First-principles data

| Formula | Space group | System | Theory | Result |
|---|---|---|---|---|
| NiAlSi | P4/nmm | spin-orbit: if heavy | phonons alone in r2SCAN, at 300 K | ρph(300 K) 9.22 uOhm cm; electron mean free path λ at 300 K (r2SCAN, with any SOC correction) 11.6 nm |
| Co4Be17Al3 | P-43m | spin-orbit: if heavy | phonons alone in r2SCAN, at 300 K | ρph(300 K) 19.64 uOhm cm; electron mean free path λ at 300 K (r2SCAN, with any SOC correction) 13.9 nm |
| Ta3B4 | Immm | spin-orbit: if heavy | the Boltzmann equation for a metal (on r2SCAN's electron-phonon coupling, with PBEsol's spin-orbit correction) | ρph(300 K) 11.33 uOhm cm; phonon-limited resistivity at 300 K along the most conductive direction (r2SCAN, with any spin-orbit correction) 9.50 uOhm cm; resistivity anisotropy ρ_max/ρ_min (r2SCAN, with any spin-orbit correction) 1.37; electron mean free path λ at 300 K (r2SCAN, with any SOC correction) 10.7 nm; Drude momentum relaxation time of electrons at 300 K in r2SCAN, with any spin-orbit coupling correction included 13.0 fs; line resistivity at 8 nm linewidth and 300 K (square cross-section, r2SCAN with any spin-orbit coupling correction) 20.6 uOhm cm |
| KWO3 | Pm-3m | spin-orbit: if heavy | the Boltzmann equation for a metal (on r2SCAN's electron-phonon coupling, with PBEsol's spin-orbit correction) | ρph(300 K) 7.86 uOhm cm; phonon-limited resistivity at 300 K along the most conductive direction (r2SCAN, with any spin-orbit correction) 7.86 uOhm cm; resistivity anisotropy ρ_max/ρ_min (r2SCAN, with any spin-orbit correction) 1.00; electron mean free path λ at 300 K (r2SCAN, with any SOC correction) 19.7 nm; Drude momentum relaxation time of electrons at 300 K in r2SCAN, with any spin-orbit coupling correction included 23.5 fs; line resistivity at 8 nm linewidth and 300 K (square cross-section, r2SCAN with any spin-orbit coupling correction) 18.3 uOhm cm |